{"compound": "amorphous InGaZnO4 (cooled at 270 K/ps)", "system": "O atom (bonded to 2 In and 1 Ga; 3.84 Å from the defect) at interstitial H (charge -1; as H on metal; nearest metals Ga at 1.6 Å, Zn at 3.0 Å, In at 3.0 Å, Zn at 3.1 Å and Ga at 3.2 Å)", "method": "r2SCAN", "remark": "not checked against measurements; a learned potential made the glass; usually not the lowest form at this charge; includes a lasting rearrangement of the glass; without the cell's charged background, about 0.2 eV higher per unit of positive charge; with the core hole its sign may differ", "initial-state O 1s binding-energy shift (relative to its element's mean in the defect-free film) [eV]": -0.05, "initial-state O 1s binding-energy shift (relative to the same atom without the defect) [eV]": 0.06}